Within HSE06 + SOC, In₂Se₃ (Cc) is found to have a undoped Seebeck coefficient with scattering by density of states (900 K) of -796 μV/K.
DyNi(SO₄)(OH)₃ (Pnma) was studied in r²SCAN+U, where its rms displacement at 298 K (H, a) equals 0.167 Å, its rms displacement at 298 K (H, b) equals 0.137 Å, its rms displacement at 298 K (H, c) equals 0.147 Å, its rms displacement at 298 K (S, a) equals 0.068 Å, its rms displacement at 298 K (S, b) equals 0.085 Å and its rms displacement at 298 K (S, c) equals 0.075 Å.